First-principles data

sX-LDA run on AcAt3, (0001) thin film, around 12 angstroms thick, outermost astatine swapped out for iodine finished: valence band maximum below the vacuum level = 6.22 eV
r2SCAN+rVV10 run on tetragonal Sn5RhLa in P4/mmm, Sn-site In (InSn) (11-fold site), 1 in every 20 substituted (remark: doubtful: the cells may differ in a second way, such as a distortion that only some of them made, so their differences needn't come from the stated change) finished: substitution energy E_sub = -0.38 eV
r²SCAN run on cubic Al5Se8 in F-43m, (0 0 1) slab, 15.6 Å slab finished: electronic density of states near the Fermi level (within about 0.2 eV) = 0.327 states/eV per atom
PET-MAD-S 1.6 (machine-learned potential) run on CdHg2Zn2Se5 in R3m finished: bulk modulus B0 = 51 GPa
HSE06 run on PtAg in Pmmn, (010) surface, 9.4 Å film finished: calculated Eg = 0.00 eV
HSE06 run on tetragonal Ni4Rh in I4/mmm, (1 1 0) slab, 5.4 Å slab (remark: doubtful: it includes the strain energy of another functional's geometry) finished: surface energy per unit area = 1.61 J m-2
PBEsol+SOC run on RuIr2Co2, (0001) film, about 10 Å thick (on the ordered crystal's own axes), with Ag for the outermost Ir finished: WF = 4.68 eV
PET-OMAD-S (machine-learned potential) run on orthorhombic Cd2Sc2AlMg3 in Immm finished: Hill shear modulus = 28.98 GPa, isotropic Young's modulus in the Voigt–Reuss–Hill (VRH) scheme = 74.32 GPa, maximum zone-centre vibrational frequency of the computational cell = 258.6 cm-1, νH = 0.282, vL (polycrystal) = 4.760 km s⁻¹, isotropic aggregate VS = 2.621 km s⁻¹
r²SCAN run on rhombohedral Mo5WN6 in R32, neutral Mo vacancy (VMo) (site 3 of 3), periodic cell with 48 atoms finished: electronic density of states near the Fermi level (within about 0.4 eV) = 0.490 states/eV per atom
SevenNet-l3i5+D3(BJ) (machine-learned potential) run on trigonal Cs2SiH6 in P-3m1, neutral Si vacancy (VSi), 54-atom supercell, referenced to the pure elements finished: formation enthalpy = 2.10 eV
vdW-DF-cx+U run on MgCdZn2O4 in I-42m, neutral Zn-on-Cd antisite, 32-atom cell finished: calculated largest spacing between adjacent energy levels near the Fermi level = 1.426 eV, calculated energy gap between occupied and unoccupied states = 1.426 eV
PBEsol run on triclinic K2B2Se7 in P-1, neutral B antisite on the Se site (BSe) (site 3 of 4), 44-atom supercell, referenced to the pure elements finished: formation enthalpy = 2.71 eV
AM05 run on monoclinic TiGe3O8 in P2/m, neutral Ge vacancy (VGe) (site 2 of 2), periodic cell with 48 atoms finished: calculated energy gap between occupied and unoccupied states = 0.000 eV
HSE03 run on rhombohedral NaNCO in R3m, N-site P (PN), 1 in every 8 substituted finished: calculated largest spacing between adjacent energy levels near the Fermi level = 4.177 eV, calculated energy gap between occupied and unoccupied states = 4.177 eV
PBEsol run on Au5Ag4Zn in P4/mmm finished: electronic density of states near the Fermi level (within about 0.2 eV) = 0.254 states/eV per atom, Hill shear modulus = 30.96 GPa, isotropic Young's modulus in the Voigt–Reuss–Hill (VRH) scheme = 86.75 GPa, stiffness matrix element C11 = 198.6 GPa, stiffness matrix element C12 = 108.6 GPa, stiffness matrix element C13 = 133.1 GPa
r2SCAN+rVV10 run on MgVCo2 in P4/mmm (remark: doubtful: it includes the strain energy of another functional's geometry) finished: heat of formation = -0.04 eV per atom
PBEsol+DMFT run on monoclinic CuTi5Sb2 in C2/c, Cu-site Li (LiCu), 1 in every 4 substituted finished: maximum long-time d-shell magnetic moment in the paramagnetic phase = 0.305 μB, largest instantaneous d-electron local moment = 1.709 μB
HSE06 run on tetragonal Ni2ScGe2 in I4/mmm finished: electronic density of states near the Fermi level (within about 0.2 eV) = 0.476 states/eV per atom
GW (G0W0@r2SCAN) run on orthorhombic CsI2Br in Pnma, neutral Br vacancy (VBr), periodic cell with 32 atoms finished: calculated largest spacing between adjacent energy levels near the Fermi level = 2.615 eV, calculated energy gap between occupied and unoccupied states = 2.615 eV
PBEsol run on rhombohedral Hf2AsP in R-3m finished: bulk modulus B0 = 142 GPa
HSE06 run on In3Ga3PAs5 in Cm, Al substituting for Ga (site 2 of 3), 1 in 9 finished: calculated largest spacing between adjacent energy levels near the Fermi level = 0.859 eV, calculated energy gap between occupied and unoccupied states = 0.859 eV
HSE06 run on orthorhombic Pt2B in Fddd, (0 1 0) slab, 6.4 Å slab (remark: doubtful) finished: electronic density of states near the Fermi level (within about 0.2 eV) = 0.258 states/eV per atom
r²SCAN run on monoclinic VHf3S4Se4 in Pm (remark: doubtful: it includes the strain energy of another functional's geometry) finished: heat of formation = -1.47 eV per atom
HSE06 run on Al2ZnO4 spinel, Al-site Au (AuAl), 1 in every 16 substituted finished: lattice parameter a = 8.135 angstrom, ⟨d⟩ from the doped site to its 6 NNs = 2.150 angstrom, volume change per atom = 2.035 %
PBEsol run on orthorhombic Pd2PtSc5 in Fmmm, neutral Sc antisite on the Pt site (ScPt), 32-atom supercell, referenced to the pure elements (remark: doubtful: it relaxed to a cell whose proportions differ from the given one's by over 8%) finished: formation enthalpy = 3.32 eV
PBEsol run on trigonal Nb2LiNaSe4 in P-3m1, neutral Nb self-interstitial (Nb_i), 32-atom supercell, referenced to the pure elements finished: formation enthalpy = 3.92 eV
PBEsol run on Sc3SiSe, (100) film, about 15 Å thick (on the ordered crystal's own axes), with Y for the outermost Sc finished: electronic density of states near the Fermi level (within about 0.2 eV) = 1.223 states/eV per atom
HSE06 run on rhombohedral Ti3Zr2Hf2N7 in R3m, N-site O (ON) (site 2 of 7), 14.3% O substitution finished: electronic density of states near the Fermi level (within about 0.4 eV) = 0.313 states/eV per atom
LDA run on Cs2Al2P2S in C2/m, (010) surface, 9.9 Å film finished: valence band maximum below the vacuum level = 3.84 eV
HSE03 run on rhombohedral Cd3MgS2Se2 in R3m, (11-20) slab, 4.2 Å slab finished: electron affinity (EA) = 3.47 eV
HSE06 run on monoclinic Al3Sc5 in C2/m, Al-site Zn (ZnAl) (next to 12 Sc), 1 in every 12 substituted finished: substitution energy E_sub = 0.63 eV
PBEsol run on monoclinic VLaO4 in P21/c, vanadium-site Sn (Sn_V), 1 in every 4 substituted (remark: doubtful: two programs disagree under PBEsol) finished: substitution energy E_sub = 6.60 eV